* MgO, magnesium-site vacancy neighboring a gallium-for-magnesium substitution, charge +1, spin 1, about C2v symmetry, nucleus: O with 6 Mg at 2.08 to 2.15 Å, 2.93 Å from the atom with the most spin, mean of 4 alike: PBEsol on HSE06 geometries ¹⁷O isotropic hyperfine coupling constant -0.64 MHz, ¹⁷O anisotropic HFCC A_aniso (A∥ = A_iso + 2A_aniso) -3.21 MHz, electric quadrupole interaction constant eQV_zz/h of O-17 -0.71 MHz, atomic spin population (Voronoi partitioning) 0.041 electrons
* HfZrO4 (space group Pc), Ag on Hf's site, polar orthorhombic phase, Hf and Zr in alternate (001) planes, charge -2, spin 1/2, about C1 symmetry, nucleus: O with 1 Hf at 2.06 Å, 1 Zr at 2.06 Å and 1 Ag at 2.10 Å, 2.1 Å from the atom with the most spin: DD-PBE0 on HSE06 geometries ¹⁷O isotropic hyperfine coupling constant -57.8 MHz, ¹⁷O anisotropic HFCC A_aniso (A∥ = A_iso + 2A_aniso) -21.5 MHz, electric quadrupole interaction constant eQV_zz/h of O-17 -3.59 MHz, atomic spin population (Voronoi partitioning) 0.129 electrons
* anatase (O2Ti), manganese-for-titanium substitution, charge +1, spin 2, about Cs symmetry, nucleus: O with 1 Mn at 1.88 Å and 2 Ti at 1.95 Å, 1.88 Å from the atom with the most spin: DD-PBE0 on HSE06 geometries (remark: a lower, rearranged state exists; a state with opposed spins is lower; the ground state is unsure) ¹⁷O isotropic hyperfine coupling constant -0.04 MHz, ¹⁷O anisotropic HFCC A_aniso (A∥ = A_iso + 2A_aniso) 2.39 MHz, electric quadrupole interaction constant eQV_zz/h of O-17 3.02 MHz, atomic spin population (Voronoi partitioning) 0.013 electrons
* monoclinic HfO2, copper interstitial defect neighboring a strontium-for-hafnium substitution, charge +2, spin 1/2, about C1 symmetry, nucleus: O with 2 Hf at 2.04 to 2.08 Å, 1 O at 2.09 Å and 1 Sr at 2.37 Å, with the most spin: r2SCAN on HSE06 geometries (remark: in a test radical the isotropic part was over 25% off the all-electron value) ¹⁷O isotropic hyperfine coupling constant -80.4 MHz, ¹⁷O anisotropic HFCC A_aniso (A∥ = A_iso + 2A_aniso) -89.0 MHz
* monoclinic O2Zr (space group P21/c), scandium-for-zirconium substitution, charge +1, spin 1, about C1 symmetry, nucleus: O with 1 Sc at 2.16 Å and 2 Zr at 2.19 to 2.26 Å, with the most spin: PBEsol on HSE06 geometries (remark: a lower, rearranged state exists) ¹⁷O isotropic hyperfine coupling constant -10.4 MHz, ¹⁷O anisotropic HFCC A_aniso (A∥ = A_iso + 2A_aniso) -41.3 MHz, electric quadrupole interaction constant eQV_zz/h of O-17 -9.23 MHz, atomic spin population (Voronoi partitioning) 0.566 electrons
* cubic Y2O3 (space group Ia-3), Zr on Y's site next to interstitial O, charge 0, spin 1/2, on the Y site with 6 O at a mean 2.28 Å, about C1 symmetry, nucleus: O with 1 Zr at 2.12 Å, 1 O at 2.17 Å and 3 Y at 2.30 to 2.52 Å, part of the defect and with the most spin: r2SCAN on HSE06 geometries (remark: this charge is never the stable one; in a test radical the isotropic part was over 25% off the all-electron value) ¹⁷O isotropic hyperfine coupling constant -84.6 MHz, ¹⁷O anisotropic HFCC A_aniso (A∥ = A_iso + 2A_aniso) -89.9 MHz
* β-Ga2O3 (space group C2/m), Al on Ga's site next to Li on Ga's site, charge 0, spin 1, on the Ga site with 4 O at a mean 1.84 Å and the Ga site with 6 O at a mean 2.00 Å, about C1 symmetry, nucleus: O with 3 Ga at 1.85 to 2.00 Å, 2.49 Å from the atom with the most spin: PBEsol on HSE06 geometries ¹⁷O isotropic hyperfine coupling constant -12.4 MHz, ¹⁷O anisotropic HFCC A_aniso (A∥ = A_iso + 2A_aniso) -14.9 MHz, electric quadrupole interaction constant eQV_zz/h of O-17 2.57 MHz, atomic spin population (Voronoi partitioning) 0.185 electrons
* α-Al2O3 (space group R-3c), Zn on Al's site next to interstitial H, charge +2, spin 1, about C1 symmetry, nucleus: O with 4 Al at 1.88 to 2.03 Å, 4.46 Å from the atom with the most spin: PBEsol on HSE06 geometries ¹⁷O isotropic hyperfine coupling constant -7.84 MHz, ¹⁷O anisotropic HFCC A_aniso (A∥ = A_iso + 2A_aniso) -15.5 MHz, electric quadrupole interaction constant eQV_zz/h of O-17 -1.49 MHz, atomic spin population (Voronoi partitioning) 0.192 electrons
* rutile GeO2, vanadium-for-germanium substitution, charge -1, spin 1, about D2h symmetry, nucleus: O with 2 Ge at 1.84 Å and 1 V at 1.97 Å, 1.97 Å from the atom with the most spin, mean of 2 alike: PBEsol on HSE06 geometries ¹⁷O isotropic hyperfine coupling constant 4.72 MHz, ¹⁷O anisotropic HFCC A_aniso (A∥ = A_iso + 2A_aniso) 0.88 MHz, electric quadrupole interaction constant eQV_zz/h of O-17 5.93 MHz, atomic spin population (Voronoi partitioning) 0.004 electrons
* α-quartz O2Si (space group P3221), zirconium-for-silicon substitution neighboring a phosphorus-for-silicon substitution, charge 0, spin 1/2, about C1 symmetry, nucleus: O with 1 P at 1.60 Å and 1 Si at 1.63 Å, 1.6 Å from the atom with the most spin: PBEsol on HSE06 geometries (remark: this charge is never the stable one) ¹⁷O isotropic hyperfine coupling constant -44.4 MHz, ¹⁷O anisotropic HFCC A_aniso (A∥ = A_iso + 2A_aniso) -5.55 MHz, electric quadrupole interaction constant eQV_zz/h of O-17 -6.91 MHz, atomic spin population (Voronoi partitioning) 0.038 electrons
* hafnon (HfO4Si), cobalt-for-hafnium substitution, charge -3, spin 1, about C2v symmetry, nucleus: O with 1 Si at 1.60 Å, 1 Hf at 2.00 Å and 1 Co at 2.25 Å, 2.25 Å from the atom with the most spin, mean of 2 alike: DD-PBE0 on HSE06 geometries ¹⁷O isotropic hyperfine coupling constant -10.1 MHz, ¹⁷O anisotropic HFCC A_aniso (A∥ = A_iso + 2A_aniso) -2.09 MHz, electric quadrupole interaction constant eQV_zz/h of O-17 -3.62 MHz, atomic spin population (Voronoi partitioning) 0.011 electrons
* OZn, iridium-for-zinc substitution, charge +2, spin 1/2, about Cs symmetry, nucleus: O with 4 Zn at 1.94 to 1.98 Å, 5.05 Å from the atom with the most spin, mean of 2 alike: DD-PBE0 on HSE06 geometries (remark: sensitive to the k-mesh; rough, as it's sensitive to the k-mesh) ¹⁷O isotropic hyperfine coupling constant -2.80 MHz, ¹⁷O anisotropic HFCC A_aniso (A∥ = A_iso + 2A_aniso) -0.91 MHz
* zinc-blende BN, nitrogen-site vacancy neighboring an oxygen-for-nitrogen substitution, charge +1, spin 1/2, about Cs symmetry, nucleus: O with 3 B at 1.54 to 1.55 Å, part of the defect, 2.27 Å from the atom with the most spin: DD-PBE0 on HSE06 geometries (remark: this charge is never the stable one) ¹⁷O isotropic hyperfine coupling constant -35.5 MHz, ¹⁷O anisotropic HFCC A_aniso (A∥ = A_iso + 2A_aniso) -4.95 MHz, electric quadrupole interaction constant eQV_zz/h of O-17 6.70 MHz, atomic spin population (Voronoi partitioning) 0.034 electrons
* rutile O2Sn (space group P42/mnm), vanadium-for-tin substitution, charge 0, spin 1/2, about D2h symmetry, nucleus: O with 1 V at 1.95 Å and 2 Sn at 2.10 Å, 1.95 Å from the atom with the most spin, mean of 2 alike: hybrid DFT (HSE06) ¹⁷O isotropic hyperfine coupling constant 4.34 MHz, ¹⁷O anisotropic HFCC A_aniso (A∥ = A_iso + 2A_aniso) 0.91 MHz, electric quadrupole interaction constant eQV_zz/h of O-17 5.36 MHz, EFG asymmetry parameter η 0.04, atomic spin population (Voronoi partitioning) -0.020 electrons, N_s↑ − N_s↓ in the atom's PAW sphere -0.001 electrons
* zircon-type O4SiZr, phosphorus-for-silicon substitution, charge 0, spin 1/2, about Cs symmetry, nucleus: O with 1 Si at 1.63 Å and 2 Zr at 2.09 to 2.33 Å, 2.33 Å from the atom with the most spin: PBEsol on HSE06 geometries (remark: this charge is never the stable one; not a gapped ground state in this method) ¹⁷O isotropic hyperfine coupling constant 1.11 MHz, ¹⁷O anisotropic HFCC A_aniso (A∥ = A_iso + 2A_aniso) -0.42 MHz, electric quadrupole interaction constant eQV_zz/h of O-17 -2.59 MHz, atomic spin population (Voronoi partitioning) 0.006 electrons
* hexagonal La2O3 (space group P-3m1), oxygen-site vacancy neighboring a silicon-for-lanthanum substitution, charge +2, spin 1/2, on the O site with 6 La at a mean 2.73 Å, about Cs symmetry, nucleus: O with 1 Si at 1.65 Å and 3 La at 2.65 to 2.84 Å, 5.35 Å from the atom with the most spin, mean of 2 alike: PBEsol on HSE06 geometries ¹⁷O isotropic hyperfine coupling constant -7.22 MHz, ¹⁷O anisotropic HFCC A_aniso (A∥ = A_iso + 2A_aniso) -0.92 MHz, electric quadrupole interaction constant eQV_zz/h of O-17 -2.80 MHz, atomic spin population (Voronoi partitioning) 0.038 electrons
* GaInO4Zn (space group P2/m), rhodium-for-gallium substitution, Ga and Zn ordered in rows, charge -1, spin 1/2, about Cs symmetry, nucleus: O with 2 Ga at 1.87 to 2.15 Å and 2 Zn at 1.99 Å, 3.67 Å from the atom with the most spin: PBEsol on HSE06 geometries ¹⁷O isotropic hyperfine coupling constant -12.2 MHz, ¹⁷O anisotropic HFCC A_aniso (A∥ = A_iso + 2A_aniso) -1.27 MHz, electric quadrupole interaction constant eQV_zz/h of O-17 -2.38 MHz, atomic spin population (Voronoi partitioning) 0.011 electrons